{"formula": "InAl2P3", "sg": "Imm2", "case": "(100) surface, 7.9 Å film", "xc": "HSE06@PBE", "valence band maximum below the vacuum level [eV]": 6.1}
{"formula": "Nb₃Ta₃W₂", "sg": "Pmmm", "xc": "optB88-vdW", "E_form [eV per atom]": 0.0}